First-principles data

PtRhTi in P63/mmc, hexagonal by HSE → K0 241 GPa
ordered HgS0.25Se0.25Te0.5 in I-42m, tetragonal by PET-OMat-S+D3(BJ) (machine-learned potential) → K0 44 GPa
Zr2Sn2PtS10 in P-3m1 by HSE06+D3(BJ) → K0 48 GPa
Cu2LaNi in R-3m, rhombohedral by GGA-PBEsol → K0 93 GPa
HfSi4C5 in Cm by PET-OMat-S (machine-learned potential) → K0 138 GPa
KPo2Sc in P63/mmc, hexagonal by GGA-PBEsol → K0 29 GPa
N3ScTi2 in Immm, orthorhombic by GGA-PBEsol → K0 270 GPa
L12-ordered AgCu3 by PET-MAD-S 1.6 (machine-learned potential) → K0 122 GPa
InNiTi in P63/mmc, hexagonal by GGA-PBEsol → K0 137 GPa
ordered W0.5Mo0.5Te1.25Se0.75 in Pm, monoclinic by rVV10 → K0 43 GPa
Hf2MnRh in P4/mmm, tetragonal by SevenNet-l3i5 (machine-learned potential) → K0 151 GPa
Si4TiW in F222, orthorhombic by GGA-PBEsol → K0 188 GPa